DFT results

* monoclinic Ca3Sc2HfAs6 (space group C2/m): DFT (PBEsol) B0 70 GPa
* monoclinic ordered Cd0.5Zn0.5O (space group C2/m): DFT (PBEsol) B0 163 GPa
* orthorhombic PbHgSn2Se4 (space group Cccm): PET-OMAD-S (machine-learned potential) B0 57 GPa
* chalcopyrite copper gallium diselenide: DFT (PBEsol) B0 71 GPa [expt.: bulk modulus = 71 GPa (chalcopyrite)]
* tetragonal CoNi4Cu (space group P4/mmm): SevenNet-l3i5 (machine-learned potential) B0 205 GPa
* tetragonal ordered Ta3W0.5Mo0.5 (space group I4/mmm): SevenNet-l3i5 (machine-learned potential) B0 195 GPa
* tetragonal CsClF (space group I4/mmm): PET-MAD-S 1.6+D3(BJ) (machine-learned potential) B0 22 GPa
* hexagonal Nb2PtGa3 (space group P6_3/mmc): PET-MAD-S 1.6 (machine-learned potential) B0 165 GPa
* orthorhombic CoNi3Au2Cu2N2 (space group Fmmm): SevenNet-0 (machine-learned potential) B0 151 GPa
* orthorhombic BaPt2CuAu2 (space group Cccm): r2SCAN meta-GGA B0 116 GPa
* monoclinic Tl2Cu2HfSe4 (space group C2/m): DFT (PBEsol) B0 46 GPa
* tetragonal CsTlSe2 (space group I4/mcm): HSE06 hybrid DFT B0 17 GPa
* hexagonal HfNb4C3 (space group P6_3/mmc): PET-MAD-S 1.6 (machine-learned potential) B0 187 GPa
* tetragonal Y2RuF2 (space group I4/mmm): PET-MAD-S 1.6 (machine-learned potential) B0 117 GPa
* monoclinic InGa5As3Sb3 (space group Cm): PET-OMat-S (machine-learned potential) B0 48 GPa
* tetragonal Ca3Mg2Ag (space group P4/mmm): DFT (PBEsol) B0 30 GPa
* monoclinic RbZnI3 (space group C2/m): DFT (PBEsol) B0 9 GPa
* Ba2CaLaTe4 (space group P2/m): DFT (PBEsol) B0 41 GPa
* monoclinic ordered Ga2Se1.5S0.5Te (space group Cm): r2SCAN meta-GGA B0 27 GPa
* tetragonal Nb8Pt (space group I4/mmm): SevenNet-l3i5 (machine-learned potential) B0 187 GPa
* rhombohedral FrICl2 (space group R-3m): SG4 B0 9 GPa
* tetragonal ordered Mg0.5Cd0.5S (space group P-4m2): HSE06 hybrid DFT B0 59 GPa
* orthorhombic TaMo5Pt10 (space group Immm): EAM (force field) B0 191 GPa
* rhombohedral NaTiAlTaO6 (space group R3): DFT (PBEsol) B0 130 GPa